Simulation summary

- NpNaFr2Cl6 [Fm-3m]: r2SCAN+U magnitude of the spin contribution to the neptunium magnetic moment in the presence of SOC 3.56 Bohr magnetons, total spin magnetization with SOC 3.88 μB per formula unit
- HfCoNa2F8 [Cmmm]: r2SCAN+U magnitude of the spin contribution to the cobalt magnetic moment in the presence of SOC 2.55 Bohr magnetons, total spin magnetization with SOC 3.00 μB per formula unit
- VCu4Au5 [P4/mmm]: r2SCAN meta-GGA magnitude of the spin contribution to the vanadium magnetic moment in the presence of SOC 2.06 Bohr magnetons
- Np2SrK3O9 [P-3m1]: r2SCAN meta-GGA magnitude of the spin contribution to the neptunium magnetic moment in the presence of SOC 0.46 Bohr magnetons
- Co8IrS8 [Fm-3m]: r2SCAN meta-GGA magnitude of the spin contribution to the cobalt magnetic moment in the presence of SOC 0.43 Bohr magnetons
- BaOsO4I [C2/m]: r2SCAN+rVV10 magnitude of the spin contribution to the osmium magnetic moment in the presence of SOC 0.27 Bohr magnetons
- Li2Tl2NpTe4 [C2/m]: r2SCAN+rVV10 magnitude of the spin contribution to the neptunium magnetic moment in the presence of SOC 3.15 Bohr magnetons
- TaNiRh2 [P4/mmm]: r2SCAN meta-GGA magnitude of the spin contribution to the nickel magnetic moment in the presence of SOC 0.48 Bohr magnetons, magnitude of the spin contribution to the rhodium magnetic moment in the presence of SOC 0.20 Bohr magnetons, total spin magnetization with SOC 0.68 μB per formula unit
- GdFrTe4 [P4/nbm]: r2SCAN+rVV10 magnitude of the spin contribution to the gadolinium magnetic moment in the presence of SOC 7.04 Bohr magnetons
- RuHfSr2O6 [Fm-3m]: r2SCAN meta-GGA magnitude of the spin contribution to the ruthenium magnetic moment in the presence of SOC 1.12 Bohr magnetons, total spin magnetization with SOC 1.99 μB per formula unit
- AuPt2Pd5 [C2/m]: r2SCAN meta-GGA magnitude of the spin contribution to the palladium magnetic moment in the presence of SOC 0.05 Bohr magnetons, magnitude of the spin contribution to the platinum magnetic moment in the presence of SOC 0.07 Bohr magnetons, total spin magnetization with SOC 0.39 μB per formula unit
- YbNaP2O7 [P21/c]: r2SCAN meta-GGA magnitude of the spin contribution to the ytterbium magnetic moment in the presence of SOC 0.87 Bohr magnetons, total spin magnetization with SOC 0.92 μB per formula unit
- ULiGeO5 [C2/c]: r2SCAN+U magnitude of the spin contribution to the uranium magnetic moment in the presence of SOC 0.83 Bohr magnetons
- GdFrGeS4 [P212121]: r2SCAN+rVV10 magnitude of the spin contribution to the gadolinium magnetic moment in the presence of SOC 6.95 Bohr magnetons
- Sn3Y5 [I4/mcm]: r2SCAN meta-GGA magnitude of the spin contribution to the yttrium magnetic moment in the presence of SOC 0.36 Bohr magnetons, total spin magnetization with SOC 3.69 μB per formula unit
- UPO4F2 [Pmmn]: r2SCAN+rVV10 magnitude of the spin contribution to the uranium magnetic moment in the presence of SOC 0.78 Bohr magnetons